WC predicts that Al₃P₂As (space group No. 44) (remark: doubtful) has a CBM effective mass of 0.32 m0.

MACE-MPA-0 (machine-learned potential) predicts that AuInS₂ (space group No. 166) has a wavenumber of the lowest-lying optical phonon at the Brillouin zone centre (negative if imaginary) of 57.50 1/cm.

SCAN predicts that LaYMn2Rh2P4 (space group C222) (remark: doubtful: it includes the strain energy of another functional's geometry) has an E_f of -1.02 eV atom⁻¹.

r2SCAN gives WRuCoNi (space group No. 47) a density of states within about 0.2 eV of the Fermi energy of 0.603 states/eV per atom, a ⟨vF⟩ of 3.611 10⁵ m/s, a spin polarisation near the Fermi level of 20.99 % and a maximum local spin moment of 1.192 Bohr magnetons.

r2SCAN gives CsRb₃AuICl₂ (space group No. 6) an E_f of -1.63 eV atom⁻¹.

AM05 predicts that KRhS₂ (space group No. 164) has a theoretical E_gap of 1.04 eV.

r2SCAN predicts that LiNbO3-type zinc metastannate (space group No. 161) (remark: without LO-TO splitting) has a highest-frequency Γ mode without LO–TO splitting of 701 1/cm.

SCAN+rVV10 gives Zr3Ti6CN2 (space group C2/m) a theoretical E_gap of 0.00 eV.

PET-OMAD-S (machine-learned potential) predicts that Cd₃Zn₂Se₂Te₃ (space group No. 160) has an elastic tensor component C44 of 15.49 GPa, a Poisson's ratio (Hill) of 0.339, a longitudinal acoustic velocity (polycrystalline average) of 3.484 km/s, a polycrystalline shear wave velocity of 1.719 km/s and a Debye temperature (elastic) of 186.4 K.

PBEsol+U predicts that Mg₂Cd₂ZnTe₅ (space group No. 160) has a hole effective mass mh* harmonically averaged over directions of 0.242 m0.

r2SCAN gives Cu₄Sn (space group No. 87) (-1.6% (001) biaxial strain) a volume of 13.3 Å³ per atom.

HSE06 predicts that Sc₃HfGa₂C₂ (space group No. 156) has a density of states within about 0.2 eV of the Fermi energy of 0.331 states/eV per atom.

r2SCAN predicts that Cs₂HgBr (space group No. 63) has a wavenumber of the lowest-lying optical phonon at the Brillouin zone centre (negative if imaginary) of 13.23 1/cm.

HSE06 gives BaAsO₃ (space group No. 160) a wavenumber of the lowest-lying optical phonon at the Brillouin zone centre (negative if imaginary) of -139.7 1/cm.

rVV10 gives Hf2TiS6 (space group P-3m1) (-1% biaxial strain in the (0001) plane) (remark: without LO-TO splitting) a highest-frequency Γ mode without LO–TO splitting of 336 1/cm.

SevenNet-l3i5 (machine-learned potential) gives La₂Ru₃Fe (space group No. 166) a wavenumber of the lowest-lying optical phonon at the Brillouin zone centre (negative if imaginary) of -95.43 1/cm.

r2SCAN predicts that Nb3Bi (space group Pm-3n) has a mass per unit volume of 10.56 g cm⁻³, a nearest-neighbor distance averaged over all atoms of 2.755 Å, a cell length a of 5.352 Å and an average nearest-neighbor distance around Bi (CN = 12) of 2.992 Å. Experiment gives Nb3Bi (Pm-3n) a = 5.32 Å (A15).

rev-vdW-DF2 predicts that Al₂SSe₂ (space group No. 44) has a hole effective mass mh* harmonically averaged over directions of 1.197 m0, a shear modulus (VRH average) of 21.97 GPa, a polycrystalline Young's modulus (Hill) of 54.39 GPa, a Poisson's ratio (Hill) of 0.238 and a longitudinal acoustic velocity (polycrystalline average) of 4.340 km/s.

DD-RSH-CAM predicts that HfThCl₈ (space group No. 119) (+0.5% (110) biaxial strain) has a theoretical E_gap of 5.81 eV.

PBEsol predicts that magnesium metagermanate (space group No. 155) has a n_avg (long-wavelength limit, mean over directions) of 1.967 and a birefringence Δn (ne − no) of 0.035. Experiment gives MgGeO3 (phase not stated) a refractive index of 1.755 (at 589 nm, middle principal value).

LAK gives CuZnGa (space group P-62m) (remark: doubtful: it includes the strain energy of another functional's geometry) an E_f of 0.02 eV atom⁻¹.

PBEsol gives YHf₂N₃ (space group No. 164) a density of states within about 0.2 eV of the Fermi energy of 0.245 states/eV per atom, a shear modulus (VRH average) of 167.9 GPa, a polycrystalline Young's modulus (Hill) of 409.4 GPa, an elastic tensor component C11 of 455.7 GPa, an elastic tensor component C12 of 122.6 GPa and an elastic tensor component C13 of 147.9 GPa.

r2SCAN gives Mg₆ZrS₈ (space group No. 225) a volume of 18.9 Å³ per atom.

PET-MAD-S 1.6 (machine-learned potential) predicts that FrLuSe₂ (space group No. 166) (+0.8% (101̄0) biaxial strain) has a volume of 33.0 Å³ per atom.